bare monoclinic ZrO2(-111), ordered monolayer of the sulfonic acid C4H10O3S (R-SO3H → RSO3* + H*, R = butyl, H* on a surface anion), 2.25 molecules per nm², 1 per cell; optB88-vdW on rev-vdW-DF2 geometries (remark: this kind of calculation missed its lab check; such changes were mostly too negative); surface-dipole contribution to the work function change on coating (vacuum-level step, no band bending) -1.27 eV
bare Al(111) substrate, ordered monolayer of the amine C18H39N (R-NH2 → RNH2*, R = octadecyl), molecules packed at 4.15 per nm², 2 to a cell; rev-vdW-DF2 (remark: this kind of calculation missed its lab check; such changes were mostly too negative; a thicker slab binds a little more weakly; its size may be too small, as electrons may leak into the layer); overlayer-induced change in work function ΔW -2.51 eV
bare Pt(111), ordered monolayer of the alcohol C10H5F17O (R-OH → RO* + ½ H2, R = 1H,1H,2H,2H-perfluorodecyl), 3 molecules per nm², 1 per cell; r2SCAN+rVV10 on rev-vdW-DF2 geometries (remark: this kind of calculation missed its lab check; such changes were mostly too negative); overlayer-induced change in work function ΔW -0.25 eV
clean (10-10) facet of GaN, ordered monolayer of the carboxylic acid C12H25NO2 (R-COOH → RCOO* + H*, R = 11-aminoundecyl, H* on a surface anion), molecules packed at 4.06 per nm², 2 to a cell; rev-vdW-DF2 (remark: this kind of calculation missed its lab check; such changes were mostly too negative); surface-dipole contribution to the work function change on coating (vacuum-level step, no band bending) -0.85 eV
bare wurtzite ZnO(10-10), ordered monolayer of the alcohol C8H18O (R-OH → RO* + H*, R = octyl, H* on a surface anion), 2.98 molecules per nm², 1 per cell; BEEF-vdW on rev-vdW-DF2 geometries (remark: this kind of calculation missed its lab check; such changes were mostly too negative); surface-dipole contribution to the work function change on coating (vacuum-level step, no band bending) -0.64 eV
bare Ta(110) substrate, ordered monolayer of the phosphonic acid C10H6F17O3P (R-PO(OH)2 → RPO3* + H2, R = 1H,1H,2H,2H-perfluorodecyl), molecules packed at 3.26 per nm², 1 to a cell; rev-vdW-DF2 (remark: this kind of calculation missed its lab check; such changes were mostly too negative); overlayer-induced change in work function ΔW -0.88 eV
bare m-HfO2(001) surface, ordered monolayer of the phosphonic acid C7H9O3P (R-PO(OH)2 → RPO3H* + H*, R = benzyl, H* on a surface anion), molecules packed at 2.53 per nm², 2 to a cell; r2SCAN+rVV10 on rev-vdW-DF2 geometries (remark: this kind of calculation missed its lab check; such changes were mostly too negative; the surface may rebuild to a lower form; protons moved, so the layer isn't quite the equation's product; includes a rearrangement of the surface); surface-dipole contribution to the work function change on coating (vacuum-level step, no band bending) -1.83 eV
clean (10-10) facet of AlN, ordered monolayer of the carboxylic acid C12H24O3 (R-COOH → RCOO* + H*, R = 11-hydroxyundecyl, H* on a surface anion), molecules packed at 3.24 per nm², 1 to a cell; BEEF-vdW on rev-vdW-DF2 geometries (remark: this kind of calculation missed its lab check; such changes were mostly too negative); surface-dipole contribution to the work function change on coating (vacuum-level step, no band bending) -1.20 eV
(0001) plane of low quartz (α-SiO2) with a silanol number of 9.7 OH/nm² (all geminal), ordered monolayer of the aminosilane C22H49NSi (O-H* + R-SiMe2(NMe2) → O-SiMe2R* + HNMe2, R = octadecyl), molecules packed at 3.25 per nm², 2 to a cell; rev-vdW-DF2 (remark: this kind of calculation missed its lab check; such changes were mostly too negative); surface-dipole contribution to the work function change on coating (vacuum-level step, no band bending) -1.39 eV
bare tetragonal SrTiO3(001), TiO2-ended, ordered monolayer of the carboxylic acid C11H5F17O2 (R-COOH → RCOO* + H*, R = 1H,1H,2H,2H-perfluorodecyl, H* on a surface anion), molecules packed at 2.2 per nm², 2 to a cell; r2SCAN+rVV10 on rev-vdW-DF2 geometries (remark: this kind of calculation missed its lab check; such changes were mostly too negative); surface-dipole contribution to the work function change on coating (vacuum-level step, no band bending) -0.23 eV
bare rutile SnO2(110), ordered monolayer of the phosphonic acid C8H19O3P (R-PO(OH)2 → RPO3H* + H*, R = octyl, H* on a surface anion), 4.66 molecules per nm², 2 per cell; BEEF-vdW on rev-vdW-DF2 geometries (remark: this kind of calculation missed its lab check; sensitive to the slab's thickness; such changes were mostly too negative; not every molecule is bonded to the surface; a proton has passed between the heads, so the equation gives their average form); surface-dipole contribution to the work function change on coating (vacuum-level step, no band bending) -1.52 eV
rutile TiO2, clean (110) surface, ordered monolayer of the phosphonic acid C11H26NO3P (R-PO(OH)2 → RPO3H* + H*, R = 11-aminoundecyl, H* on a surface anion), molecules packed at 2.61 per nm², 1 to a cell; BEEF-vdW on rev-vdW-DF2 geometries (remark: this kind of calculation missed its lab check; sensitive to the slab's thickness; such changes were mostly too negative); surface-dipole contribution to the work function change on coating (vacuum-level step, no band bending) -1.24 eV
clean (111) facet of Cu2O, ordered monolayer of the carboxylic acid C12H25NO2 (R-COOH → RCOO* + H*, R = 11-aminoundecyl, H* on a surface anion), molecules packed at 3.23 per nm², 1 to a cell; rev-vdW-DF2 (remark: this kind of calculation missed its lab check; such changes were mostly too negative; a non-stoichiometric surface may be more stable; protons moved, so the layer isn't quite the equation's product; includes a rearrangement of the surface); surface-dipole contribution to the work function change on coating (vacuum-level step, no band bending) -2.15 eV
bare Rh(111), ordered monolayer of the carboxylic acid C3H6O2 (R-COOH → RCOO* + ½ H2, R = ethyl), 4.6 molecules per nm², 2 per cell; rev-vdW-DF2 (remark: this kind of calculation missed its lab check; such changes were mostly too negative); overlayer-induced change in work function ΔW -1.61 eV
adsorbate-free hexagonal-phase La2O3(0001), ordered monolayer of the alcohol C8H18O (R-OH → RO* + H*, R = octyl, H* on a surface anion), molecules packed at 4.99 per nm², 2 to a cell; optB88-vdW on rev-vdW-DF2 geometries (remark: this kind of calculation missed its lab check; such changes were mostly too negative; includes a rearrangement of the surface); surface-dipole contribution to the work function change on coating (vacuum-level step, no band bending) -0.96 eV
bare Ni(111) substrate, ordered monolayer of the thiol C12H26S (R-SH → RS* + ½ H2, R = dodecyl), molecules packed at 5.5 per nm², 2 to a cell; BEEF-vdW on rev-vdW-DF2 geometries (remark: this kind of calculation missed its lab check; such changes were mostly too negative; not fully relaxed); overlayer-induced change in work function ΔW -1.55 eV
uncoated beta-Ga2O3(010), ordered monolayer of the thiol C4H10S (R-SH → RS* + H*, R = butyl, H* on a surface anion), molecules packed at 4.37 per nm², 3 to a cell; rev-vdW-DF2 (remark: this kind of calculation missed its lab check; such changes were mostly too negative); surface-dipole contribution to the work function change on coating (vacuum-level step, no band bending) -1.48 eV
clean (110) facet of NiAl, ordered monolayer of the thiol C8H18S (R-SH → RS* + ½ H2, R = octyl), molecules packed at 4.33 per nm², 1 to a cell; optB88-vdW on rev-vdW-DF2 geometries (remark: this kind of calculation missed its lab check; such changes were mostly too negative; noisy by about 0.05 eV); overlayer-induced change in work function ΔW -1.27 eV
bare Au(111) substrate, ordered monolayer of the thiol C11H24OS (R-SH → RS* + ½ H2, R = 11-hydroxyundecyl), molecules packed at 3.92 per nm², 2 to a cell; r2SCAN+rVV10 on rev-vdW-DF2 geometries (remark: this kind of calculation missed its lab check; without the metal adatoms that real thiolates bind; such changes were mostly too negative; without the herringbone reconstruction); overlayer-induced change in work function ΔW -1.10 eV
bare W(110) substrate, ordered monolayer of the alcohol C10H5F17O (R-OH → RO* + ½ H2, R = 1H,1H,2H,2H-perfluorodecyl), molecules packed at 2.83 per nm², 1 to a cell; optB88-vdW on rev-vdW-DF2 geometries (remark: this kind of calculation missed its lab check; such changes were mostly too negative; noisy by about 0.05 eV); overlayer-induced change in work function ΔW -0.74 eV
adsorbate-free α-Al2O3(1-102), ordered monolayer of the carboxylic acid C7H6O2 (R-COOH → RCOO* + H*, R = phenyl, H* on a surface anion), molecules packed at 2.74 per nm², 2 to a cell; r2SCAN+rVV10 on rev-vdW-DF2 geometries (remark: this kind of calculation missed its lab check; such changes were mostly too negative); surface-dipole contribution to the work function change on coating (vacuum-level step, no band bending) -1.09 eV
bare Nb(110) substrate, ordered monolayer of the thiol C6H6S (R-SH → RS* + ½ H2, R = phenyl), molecules packed at 5.21 per nm², 2 to a cell; r2SCAN+rVV10 on rev-vdW-DF2 geometries (remark: this kind of calculation missed its lab check; such changes were mostly too negative); overlayer-induced change in work function ΔW -2.10 eV
bare Ir(111) substrate, ordered monolayer of the phosphonic acid C6H7O3P (R-PO(OH)2 → RPO3* + H2, R = phenyl), molecules packed at 5.24 per nm², 2 to a cell; rev-vdW-DF2 (remark: this kind of calculation missed its lab check; such changes were mostly too negative); overlayer-induced change in work function ΔW -2.20 eV
bare Co(0001) substrate, ordered monolayer of the alcohol C10H5F17O (R-OH → RO* + ½ H2, R = 1H,1H,2H,2H-perfluorodecyl), molecules packed at 3.81 per nm², 2 to a cell; r2SCAN+rVV10 on rev-vdW-DF2 geometries (remark: this kind of calculation missed its lab check; such changes were mostly too negative); overlayer-induced change in work function ΔW 0.27 eV
clean (110) facet of RuAl, ordered monolayer of the phosphonic acid C6H7O3P (R-PO(OH)2 → RPO3* + H2, R = phenyl), molecules packed at 3.99 per nm², 2 to a cell; rev-vdW-DF2 (remark: this kind of calculation missed its lab check; r2SCAN+rVV10's magnetism here may be an artefact; such changes were mostly too negative); overlayer-induced change in work function ΔW -1.40 eV
bare TiN(100), ordered monolayer of the alcohol C12H26O (R-OH → RO* + ½ H2, R = dodecyl), 4.48 molecules per nm², 2 per cell; r2SCAN+rVV10 on rev-vdW-DF2 geometries (remark: this kind of calculation missed its lab check; such changes were mostly too negative); overlayer-induced change in work function ΔW 0.30 eV
bare Re(0001) substrate, ordered monolayer of the carboxylic acid C13H26O2 (R-COOH → RCOO* + ½ H2, R = dodecyl), molecules packed at 5.08 per nm², 1 to a cell; rev-vdW-DF2 (remark: this kind of calculation missed its lab check; such changes were mostly too negative); overlayer-induced change in work function ΔW -1.90 eV
adsorbate-free W2N(001) (tetragonal, β-Mo2N prototype), ordered monolayer of the thiol C10H5F17S (R-SH → RS* + ½ H2, R = 1H,1H,2H,2H-perfluorodecyl), molecules packed at 2.73 per nm², 1 to a cell; optB88-vdW on rev-vdW-DF2 geometries (remark: this kind of calculation missed its lab check; such changes were mostly too negative; noisy by about 0.05 eV); overlayer-induced change in work function ΔW 0.69 eV
bare Cu(100) substrate, ordered monolayer of the alkyne C8H6 (R-C≡CH → RCC* + ½ H2, R = phenyl), molecules packed at 3.94 per nm², 2 to a cell; rev-vdW-DF2 (remark: this kind of calculation missed its lab check; such changes were mostly too negative); overlayer-induced change in work function ΔW -1.35 eV